| crystal | case | theory | remark | harmonic frequency [cm-1] |
|---|---|---|---|---|
| Si(001)-(2×1) slab with the remaining surface sites passivated by hydrogen | band of the antisymmetric B-H stretch of BH2 bonded to Ge and Si (one mode per cell) at the reacting site after the step BH3(g) → BH2* + H* (at the two atoms of one dimer (bare Si and bare Ge)), 2.4 nm² cell | rev-vdW-DF2 | the product may have lower forms | 2499 |
| α-cristobalite SiO2(101) slab bearing 4.9 single silanols (≡Si-OH) per square nanometer of surface | band of the wag of CH2 bonded to C and Si (one mode per cell) at the reacting site after the step O-H* + Si(nPr)Cl3 → O-Si(nPr)Cl2* + HCl, 1.6 nm² cell | rev-vdW-DF2 | such values missed their lab check in r2SCAN+rVV10; the product may have lower forms | 1188 |